First-principles data

Within PBEsol on r²SCAN geometries, Ta on Zr's site in amorphous Cu50Zr50 (mean over sites) (remark: the same calculation in r2SCAN missed its lab check; a learned potential made the glass; only 1 site gave a value; sites were chosen for an easy hop of the host's atom) is found to have an activation energy of the vacancy hop relative to Zr's own (barrier difference less binding) of 0.72 eV. Bi substituting for Zr in amorphous Zr41Si11N48 (averaged over sites) was studied in RPBE on r²SCAN geometries (remark: not checked against measurements; a learned potential made the glass; some hops end in hardly any well; some hops differ from the host atom's; sites were chosen for an easy hop of the host's atom), where its activation energy of the vacancy hop relative to Zr's own (barrier difference less binding) equals -0.79 eV.